DFT results

CsKMgSe₂ (space group I-4m2) by HSE06 hybrid DFT → average volume per atom 36 A^3/atom
MnGaSn (space group I4mm), on the lattice of MnAlSn by MACE-MPA-0 (machine-learned potential) → lowest zone-center optical phonon frequency (negative if imaginary) 82.00 cm^-1
ZnSc₂GeN₄ (space group Pm) by HSE06 hybrid DFT → calculated VBM–CBM gap 2.3 eV
BaSrLaNbO₆ (space group Cm) by HISS (remark: doubtful) → directionally averaged hole effective mass (harmonic mean) 2.620 m0
ZrW₂S₅Se (space group Cm), at 4.5 GPa by GFN1-xTB (tight binding) (remark: without LO-TO splitting) → top zone-centre optical mode 429 cm^-1
PbTiAlSnO₆ (space group Pm) by HSE06 hybrid DFT (remark: doubtful: it includes the strain energy of another functional's geometry) → ΔHf -2.2 eV atom⁻¹
AuCd₂GaTe₄ (space group I-42m) by r2SCAN meta-GGA → average volume per atom 33 A^3/atom
Ba3Fe2S6 (space group I4/mmm) by optPBE-vdW (remark: not the ground state) → net magnetization 0.8 Bohr magnetons per atom
CsZn₄P₂As (space group P4/mmm) by MACE-MPA-0 (machine-learned potential) → bulk modulus K 31 GPa
Mg₃Zn₂O₅ (space group C2/m), +0.75% biaxial strain in the (010) plane by DFT (PBEsol) (remark: without LO-TO splitting) → top zone-centre optical mode 541 cm^-1
TlAsTe₂ (space group R3m) by GW (G₀W₀@r²SCAN) → calculated VBM–CBM gap 0.3 eV [measured: TlAsTe2 (amorphous): optical gap = 0.62 eV (300 K)]
In₃AlP₄ (space group R3m) by r2SCAN meta-GGA → ΔHf -0.4 eV atom⁻¹
ScInN (space group R-3m) by rMS-RPBEl → DOS near EF (about ±0.2 eV) 0.286 states/eV per atom
SrIrGe₃ (space group I4mm) by PET-OMat-S (machine-learned potential) → lowest zone-center optical phonon frequency (negative if imaginary) 88.59 cm^-1
In₃Al₂As₄Sb (space group R3m) by PET-MAD-S 1.6 (machine-learned potential) → lowest zone-center optical phonon frequency (negative if imaginary) 31.44 cm^-1
Rb₄Au₂HCl (space group P2/m) by DFT (PBEsol) → S-wave velocity of the polycrystalline material 1.164 km s⁻¹, θD from elastic constants 117.3 K
ScNi₄Cu (space group F-43m), at 6 GPa by DFT (PBEsol) → DOS near EF (about ±0.2 eV) 1.004 states/eV per atom
MoPt₃ (space group I4/mmm) by r2SCAN meta-GGA → ΔHf -0.3 eV atom⁻¹
Pb2Ge2STe3 (space group R3m) by PET-OMat-S (machine-learned potential) (remark: without LO-TO splitting) → top zone-centre optical mode 203 cm^-1
Pb₄GeSe₃Te₂ (space group R3m), on the lattice of Pb4SnSe3Te2 by PET-OMat-S (machine-learned potential) (remark: without LO-TO splitting) → top zone-centre optical mode 145 cm^-1
Na₂SiTeO₆ (space group R3) by SevenNet-0 (machine-learned potential) → ΔHf -1.8 eV atom⁻¹
CaMnSn (space group P4/nmm), on the lattice of CaRhSn by DFT-LDA → DOS near EF (about ±0.2 eV) 0.898 states/eV per atom, spin polarisation of the electronic states near the Fermi level -23.72 %, maximum site-projected spin moment 3.440 μB
TiSi₂C₃ (space group P3m1), at 20 GPa by MACE-MPA-0 (machine-learned potential) → average volume per atom 10 A^3/atom
Ti₃SO₅ (space group P31m) by rVV10 (remark: without LO-TO splitting) → top zone-centre optical mode 599 cm^-1